First-principles data

Measurements on undoped MgTiO3 (R-3) find a band gap of 3.7 eV (298 K). When Cd on the Ti site (CdTi) in geikielite (MgTiO3) (7.14% Cd doping) is calculated with HLE17, the calculated widest gap near the Fermi level is 2.517 eV and the calculated gap between filled and empty levels is 0.950 eV.
We ran r2SCAN-L on Se substituting for V in B-V2O5 (space group C2/c) (1 in 8) and found that its net spin moment of the cell is 1 μB and its largest spin moment on one atom is 0.173 μB.